compound & symmetry & method & Np 6d PDOS at E$_{F}$ (states/eV/Np atom) & Np 5f PDOS at E$_{F}$ (states/eV/Np atom) & Pt 5d PDOS at E$_{F}$ (states/eV/Pt atom) \\
\hline
Pt$_{3}$Np & No. 194 & r2SCAN & 0.047 & 0.97 & 0.073 \\